First-principles data

When a film with its surfaces parallel to the (101) planes of VMo$_{4}$Si$_{3}$ (~11 Å thick, indexed on the ordered crystal's axes, outermost Mo replaced by Nb) is calculated with HISS, the density of states within about 0.2 eV of the Fermi level is 0.473 states/eV per atom. We ran vdW-DF2 on platinum-site palladium (4-fold site) in orthorhombic Sr$_{2}$MnPt$_{3}$Si$_{4}$ (space group No. 21) (1 in every 9 substituted) (remark: doubtful: it includes the strain energy of another functional's geometry) and found that its substitution energy is 0.48 eV. We ran r2SCAN+D4 on a neutral missing aluminum atom (site 3 of 4) in tetragonal ordered Ga$_{0.125}$Al$_{0.875}$P (space group No. 111) (cell size N$_{atoms}$ = 64) and found that its net spin moment of the cell is 3 μB and its largest spin moment on one atom is 0.359 μB. We ran r2SCAN+D3(BJ) on Ta substituting for Nb in Ti3NbN4 (space group Pm-3m) (1 in 4) and found that its density of states within about 0.4 eV of the Fermi level is 0.429 states/eV per atom. When a (11$\bar{2}$0) slab of rhombohedral BaSrPBr (space group No. 160) (9.0 Å thin film) is calculated with HSE, the surface energy is 0.61 J/m2. When aluminum-site phosphorus in tialite (Al$_{2}$TiO$_{5}$) (1 in every 12 substituted) is calculated with BEEF-vdW (remark: doubtful: it includes the strain energy of another functional's geometry), the substitution energy is 5.08 eV. When a neutral missing bismuth atom in tetragonal LiBaBi (space group No. 129) (cell size N$_{atoms}$ = 24) is calculated with AM05, the calculated gap between filled and empty levels is 0.000 eV. We ran HSE on a (010) slab of monoclinic Sc$_{6}$Sb$_{5}$Te (space group No. 12) (18.5 Å thin film) and found that its calculated band gap is 0.00 eV.